Simulation summary

Within WC, a Ta(Hf) center in hafnium digermanide (P3_212, #153) (1 in every 9 substituted) (remark: doubtful: it includes the strain energy of another functional's geometry) is found to have a substitution energy of 0.59 eV. An Ag(Pd) center (site 3 of 3) in Sn3Pd4Sr2As (P-4m2, #115) (1 in every 16 substituted) was studied in r2SCAN meta-GGA, where its substitution energy equals 1.00 eV. Within r2SCAN meta-GGA, a Sn(Zn) center (next to 4 Mg and 8 Pt) in ordered Mg0.25Zn0.75Pt (I4/mmm, #139) (1 in every 15 substituted) is found to have a substitution energy of 0.40 eV. A Fe(Mn) center (site 1 of 2) in MnZnSiO5 (P-1, #2) (1 in every 4 substituted) was studied in r2SCAN+rVV10 (remark: not the ground state; doubtful: it includes the strain energy of another functional's geometry), where its substitution energy equals 2.07 eV. A Na(Hf) center in zircon-type hafnium orthosilicate (1 in every 6 substituted) was studied in PET-OMat-S (machine-learned potential), where its substitution energy equals 12.72 eV. A Nb(Hf) center in TiHf2GeO8 (P2/m, #10) (1 in every 4 substituted) was studied in r2SCAN+D3(BJ), where its substitution energy equals 2.91 eV. A Ge(C) center in GaFeMn2C (P2/m, #10) (1 in every 6 substituted) was studied in N12 (remark: doubtful: it includes the strain energy of another functional's geometry), where its substitution energy equals 2.91 eV. A Ni(Co) center in CoTa2 (I4/mcm, #140) (1 in every 8 substituted) was studied in DFT-LDA (remark: doubtful: it includes the strain energy of another functional's geometry), where its substitution energy equals 0.09 eV. Within r2SCAN+SOC, a Pt(Cu) center in CuSc2Si3 (Fmmm, #69) (1 in every 6 substituted) is found to have a substitution energy of -1.43 eV. Within BEEF-vdW, a Li(Hg) center (site 3 of 3) in Zn2Hg3Cd2Te7 (P1, #1) (1 in every 6 substituted) (remark: doubtful: it includes the strain energy of another functional's geometry) is found to have a substitution energy of -1.12 eV. Within rVV10, a Bi(Mo) center (site 1 of 2) in SnVMo2S8 (P3m1, #156) (1 in every 6 substituted) is found to have a substitution energy of 4.00 eV. Within HSE06 hybrid DFT, Zr substituting for Hf in HfVCo4 (F-43m) (1 in 4) (remark: doubtful: it includes the strain energy of another functional's geometry) is found to have a substitution energy of 0.05 eV. A Sr(Ba) center in Ga6Mg2Ba (Immm, #71) (1 in every 4 substituted) was studied in WC (remark: doubtful: it includes the strain energy of another functional's geometry), where its substitution energy equals 0.13 eV. B substituting for Ge (4-fold site) in Ge3N4 (I41/amd) (1 in 12) was studied in HSE06 hybrid DFT (remark: doubtful: it includes the strain energy of another functional's geometry), where its substitution energy equals 2.70 eV. Within HSE06 hybrid DFT, an Ag(Ir) center (site 2 of 2) in Ir6FeW (P4/mmm, #123) (1 in every 24 substituted) (remark: doubtful: it includes the strain energy of another functional's geometry) is found to have a substitution energy of 1.94 eV. Within HSE06 hybrid DFT, Si substituting for C in TiCrC2 (P63/mmc) (1 in 16) (remark: doubtful: it includes the strain energy of another functional's geometry) is found to have a substitution energy of 2.93 eV. Within vdW-DF-cx, an Au(Cd) center in chalcopyrite cadmium silicon diarsenide (I-42d, #122) (1 in every 10 substituted) (remark: doubtful: it includes the strain energy of another functional's geometry) is found to have a substitution energy of 0.91 eV. O substituting for F in alpha-AlF3 (R-3c) (1 in 24) was studied in SevenNet-l3i5 (machine-learned potential), where its substitution energy equals 3.71 eV. A Sb(Zn) center in WZnCd2O6 (P2_1/c, #14) (1 in every 4 substituted) was studied in DFT (PBEsol), where its substitution energy equals 2.18 eV. Within HSE06 hybrid DFT, a La(Sr) center in PtSr3 (P312, #149) (1 in every 18 substituted) is found to have a substitution energy of 0.03 eV. Within HSE06 hybrid DFT, Cd substituting for Sn in RhSn2 (I4/mcm) (1 in 16) (remark: doubtful: it includes the strain energy of another functional's geometry) is found to have a substitution energy of 0.30 eV. A Se(O) center (3-fold site) in fergusonite lutetium orthoniobate (C2/c, #15) (1 in every 16 substituted) was studied in SCAN+rVV10 (remark: doubtful: it includes the strain energy of another functional's geometry), where its substitution energy equals 6.01 eV. A Pb(In) center in InCu4Au (F-43m, #216) (1 in every 4 substituted) was studied in r2SCAN meta-GGA, where its substitution energy equals 0.80 eV. A Ti(Ta) center in Al4Ir5Ta (P4/mmm, #123) (1 in every 4 substituted) was studied in r2SCAN+D3(BJ) (remark: doubtful), where its substitution energy equals -0.29 eV.